{"formula": "SrLaCoO4", "sg": "I4mm", "xc": "r²SCAN+U", "isochoric specific heat at 298 K [J/(g K)]": 0.406}
{"formula": "K3PdH3", "sg": "No. 136", "xc": "r²SCAN", "remark": "has imaginary modes; without LO-TO splitting", "highest zone-center phonon frequency [cm⁻¹]": 1789}
{"formula": "Ag2BeSnSe4", "sg": "I-4", "xc": "r²SCAN+rVV10 and r²SCAN", "elastic constant (C11) [GPa]": 78.3, "elastic constant (C12) [GPa]": 53.2, "elastic constant (C13) [GPa]": 52.2, "elastic constant (C33) [GPa]": 67.8, "elastic constant (C44) [GPa]": 16.4, "elastic constant (C66) [GPa]": 26.8}
{"formula": "CaLaMgTaO6", "sg": "No. 7", "xc": "r²SCAN", "elastic constant (C11) [GPa]": 276, "elastic constant (C12) [GPa]": 101, "elastic constant (C13) [GPa]": 107, "elastic constant (C22) [GPa]": 244, "elastic constant (C23) [GPa]": 98.6, "elastic constant (C33) [GPa]": 253}
{"formula": "Nb2Ru3Ge2", "sg": "No. 160", "xc": "r²SCAN", "largest longitudinal e [C/m²]": 0.53, "largest longitudinal d [pC/N]": 2.8, "largest shear d [pC/N]": 5.4, "size of hydrostatic d [pC/N]": 0.6, "largest longitudinal g [mV m/N]": 5.5, "largest thickness coupling k2 [%]": 0.2}
{"formula": "CuZnRhO4", "sg": "No. 74", "case": "at 600 K", "xc": "r²SCAN", "frequency below which heat is carried in 100 nm grains (50%) [cm-1]": 84, "frequency below which heat is carried in 100 nm grains (90%) [cm-1]": 215}
{"formula": "CrP2O7", "sg": "No. 4", "xc": "r²SCAN+U and HSE06", "static dielectric constant": 10.2}
{"formula": "SrMgP2O7", "sg": "P21/c", "case": "electrons", "xc": "HSE06 + spin-orbit coupling", "Seebeck coefficient at 300 K (doping 1e+18 per cm³) [μV/K]": -400, "Seebeck coefficient at 300 K (doping 1e+19 per cm³) [μV/K]": -210, "Seebeck coefficient at 300 K (doping 1e+20 per cm³) [μV/K]": -67}